First-principles data

At the rVV10 level, B substituting for Al in Ga3Al2Sb5 [C2] (1 in 8) shows a theoretical maximum bandgap in the neighbourhood of the Fermi energy of 0.382 eV and a theoretical energy of the lowest unoccupied state relative to the highest occupied state of 0.382 eV. Experiment gives Al0.4Ga0.6Sb (alloy, F-43m) a band gap of 1.16 eV (300 K, cast ingot, p-type 8.6e17 to 2.8e18 cm-3, optical). According to HSE06, SnGe6Se3Te4 [Cm] has a theoretical maximum bandgap in the neighbourhood of the Fermi energy of 0.551 eV and a theoretical energy of the lowest unoccupied state relative to the highest occupied state of 0.551 eV. According to HSE06, α-PbO2 [Pbcn] has a theoretical maximum bandgap in the neighbourhood of the Fermi energy of 0.221 eV and a theoretical energy of the lowest unoccupied state relative to the highest occupied state of 0.221 eV. Measurements on PbO2 (β, P42/mnm) find an optical gap of 1.7 eV. At the HSEsol level, nickel replacing silver (Ni_Ag) in Ag1 C1 N1 O1 [P21/m, #11] (substituted fraction x = 1/8) shows a theoretical maximum bandgap in the neighbourhood of the Fermi energy of 2.601 eV, a theoretical energy of the lowest unoccupied state relative to the highest occupied state of 2.601 eV, a total spin moment m_s of the cell of 1 Bohr magnetons and a largest atomic spin magnetic moment of 0.941 Bohr magnetons.